Calculated properties

r2SCAN predicts that BaPb3Se3S [No. 139] (remark: doubtful: the cell and its end members may not have kept one structure) has an excess enthalpy over a mechanical mixture of P4/mmm BaPb3S4 and P4/mmm BaPb3Se4 of 12.76 meV per atom.